DFT results

Q: What does rev-vdW-DF2 give for a 5-layer stack of BN in Ab Ca Ab Bc Ca stacking (atomic planes listed from the bottom, A/B/C for anions and a/b/c for cations) (remark: not checked against measurements)?
A: The valence band maximum relative to the vacuum above is -5.669 eV and the conduction band minimum relative to the vacuum above is -1.598 eV.

Q: What does rev-vdW-DF2 with spin-orbit coupling give for 4L MoSe2 (AbA-CaC-BcB-CbC) (atomic planes listed from the bottom, A/B/C for anions and a/b/c for cations) (remark: not checked against measurements)?
A: The valence band maximum relative to the vacuum above (at Γ) is -5.178 eV, the share of the valence band maximum on layer 1 from the bottom is 21 %, the share of the valence band maximum on layer 2 from the bottom is 52 %, the share of the valence band maximum on layer 3 from the bottom is 24 %, the share of the valence band maximum on layer 4 from the bottom is 3 % and the conduction band minimum relative to the vacuum above (at 0.56 of the way from Γ to K) is -4.278 eV.

Q: What does r2SCAN+rVV10 give for a 5-layer stack of WS2 in AbA BcB CbC BcB AbA stacking (atomic planes listed from the bottom, A/B/C for anions and a/b/c for cations) (remark: not checked against measurements)?
A: The valence band maximum relative to the vacuum above (at Γ) is -5.282 eV, the share of the valence band maximum on layer 1 from the bottom is 5 %, the share of the valence band maximum on layer 2 from the bottom is 26 %, the share of the valence band maximum on layer 3 from the bottom is 38 %, the share of the valence band maximum on layer 4 from the bottom is 26 % and the share of the valence band maximum on layer 5 from the bottom is 5 %.

Task: estimate the optB86b-vdW result for the AbA BaB AbA BaB AbA stacking polytype of 5-layer MoS2 (atomic planes listed from the bottom, A/B/C for anions and a/b/c for cations) (remark: not checked against measurements).
Answer: valence band maximum relative to the vacuum above -5.523 eV and conduction band minimum relative to the vacuum above -4.552 eV